Calculations on SiBr2 adsorbed on Si-terminated hexagonal MoSi2(10-11) with rev-vdW-DF2 (remark: some starts fell apart, so it may be short-lived) yield a change in zero-point energy upon adsorption of 0.04 eV, a sum of net atomic Bader charges over the adsorbate of -0.19 e, a ΔΦ_ads at an area of 1.07 nm² per adsorbate of 0.22 eV and a harmonic ν_max of the adsorbate of 414 cm^-1. With rev-vdW-DF2, we obtain for H₂ on the (211) surface of iridium (remark: some starts fell apart, so it may be short-lived) a change in zero-point energy upon adsorption of 0.03 eV, a sum of net atomic Bader charges over the adsorbate of -0.01 e, a ΔΦ_ads at an area of 1.09 nm² per adsorbate of -0.02 eV and a harmonic ν_max of the adsorbate of 4258 cm^-1. Calculations on Al(N(CH3)2)2(iPr-amd) adsorbed on Al-terminated θ-CuAl2(001) (iPr-amd: N,N'-diisopropylacetamidinate) with rev-vdW-DF2 yield a change in zero-point energy upon adsorption of 0.1 eV, a sum of net atomic Bader charges over the adsorbate of -0.48 e, a ΔΦ_ads at an area of 1.83 nm² per adsorbate of -1.29 eV and a harmonic ν_max of the adsorbate of 3090 cm^-1. Calculations on CH₃NCH₂ adsorbed on Si-terminated PtSi(011) (axes b < a < c) with rev-vdW-DF2 yield a change in zero-point energy upon adsorption of 0.06 eV, a sum of net atomic Bader charges over the adsorbate of -1.23 e, a ΔΦ_ads at an area of 1.58 nm² per adsorbate of -0.46 eV and a harmonic ν_max of the adsorbate of 2998 cm^-1. Calculations on Si3H8 adsorbed on Si/Ti-terminated C54-TiSi2(131) (axes a < b < c) with rev-vdW-DF2 yield a change in zero-point energy upon adsorption of -0.04 eV, a sum of net atomic Bader charges over the adsorbate of -1.37 e, a ΔΦ_ads at an area of 1.11 nm² per adsorbate of 0.16 eV and a harmonic ν_max of the adsorbate of 2118 cm^-1. With rev-vdW-DF2, we obtain for SiF2 adsorbed on Mo(321) a change in zero-point energy upon adsorption of 0.04 eV, a sum of net atomic Bader charges over the adsorbate of -0.63 e, a ΔΦ_ads at an area of 1.11 nm² per adsorbate of 0.34 eV and a harmonic ν_max of the adsorbate of 756 cm^-1. Calculations on NH₃ on the Al/Rh-terminated (110) surface of RhAl with rev-vdW-DF2 yield a change in zero-point energy upon adsorption of 0.11 eV, a sum of net atomic Bader charges over the adsorbate of 0.14 e, a ΔΦ_ads at an area of 1.01 nm² per adsorbate of -0.86 eV and a harmonic ν_max of the adsorbate of 3455 cm^-1. With rev-vdW-DF2, we obtain for SiH₃I/NbSi₂(101̄2) (Si-terminated) (remark: some starts fell apart, so it may be short-lived) a change in zero-point energy upon adsorption of 0.01 eV, a sum of net atomic Bader charges over the adsorbate of 0.05 e, a ΔΦ_ads at an area of 1.53 nm² per adsorbate of -0.56 eV and a harmonic ν_max of the adsorbate of 2190 cm^-1. Calculations on Si₂H₆ on the Co/Si-terminated (100) surface of CoSi with rev-vdW-DF2 (remark: some starts fell apart, so it may be short-lived) yield a change in zero-point energy upon adsorption of 0.01 eV, a sum of net atomic Bader charges over the adsorbate of -0.01 e, a ΔΦ_ads at an area of 1.17 nm² per adsorbate of -0.14 eV and a harmonic ν_max of the adsorbate of 2135 cm^-1. With rev-vdW-DF2, we obtain for Si2Cl6 adsorbed on Si/Ti-terminated Ti5Si3(0001) (remark: the program warned about an electronic state; some starts fell apart, so it may be short-lived) a change in zero-point energy upon adsorption of 0.01 eV, a sum of net atomic Bader charges over the adsorbate of -0.31 e, a ΔΦ_ads at an area of 1.44 nm² per adsorbate of -0.38 eV and a harmonic ν_max of the adsorbate of 570 cm^-1. Calculations on Ni(tmeda)Cl2 adsorbed on Ni/Si-terminated NiSi(010) (axes b < a < c) (tmeda: tetramethylethylenediamine) with rev-vdW-DF2 (remark: some starts fell apart, so it may be short-lived) yield a change in zero-point energy upon adsorption of 0 eV, a sum of net atomic Bader charges over the adsorbate of -0.43 e, a ΔΦ_ads at an area of 1.73 nm² per adsorbate of -1.15 eV and a harmonic ν_max of the adsorbate of 3061 cm^-1. Calculations on CH3CH(CH3)CH3 adsorbed on Ru/Si-terminated CsCl-type RuSi(110) with rev-vdW-DF2 yield a change in zero-point energy upon adsorption of -0.02 eV, a sum of net atomic Bader charges over the adsorbate of -0.01 e, a ΔΦ_ads at an area of 0.97 nm² per adsorbate of -0.44 eV and a harmonic ν_max of the adsorbate of 2993 cm^-1.